{"formula": "CuBe", "sg": "R-3m", "xc": "r²SCAN", "net magnetic moment [μB per atom]": 0.00}
{"formula": "Ag3Ru4Te8Cl3", "sg": "Pmn21", "xc": "r²SCAN", "net magnetic moment [μB per atom]": 0.00}
{"formula": "monoclinic zirconium(IV) oxide", "sg": "P21/c", "xc": "r²SCAN", "net magnetic moment [μB per atom]": 0.00}
{"formula": "SrFeO4", "sg": "I41/a", "xc": "r²SCAN", "net magnetic moment [μB per atom]": 0.00}
{"formula": "BeP2", "sg": "I41/a", "xc": "HSE", "net magnetic moment [μB per atom]": 0.00}
{"formula": "GaV12O6", "sg": "R-3", "xc": "GGA-PBEsol", "net magnetic moment [μB per atom]": 0.00}
{"formula": "Tm2Au2In", "sg": "P4/mbm", "xc": "r²SCAN", "remark": "4f moments left out", "net magnetic moment [μB per atom]": 0.00}
{"formula": "Cu2In3Ga", "sg": "P-4m2", "xc": "GGA-PBEsol", "net magnetic moment [μB per atom]": 0.00}
{"formula": "cobalt(IV) oxide", "sg": "Pnma", "xc": "r²SCAN", "net magnetic moment [μB per atom]": 0.00}
{"formula": "WRu6Ir", "sg": "P-6m2", "xc": "r²SCAN", "net magnetic moment [μB per atom]": 0.00}
{"formula": "Li2In2AlGe2As", "sg": "Imm2", "xc": "r²SCAN", "net magnetic moment [μB per atom]": 0.00}
{"formula": "Pd2Au3", "sg": "C2/m", "xc": "GGA-PBEsol", "net magnetic moment [μB per atom]": 0.00}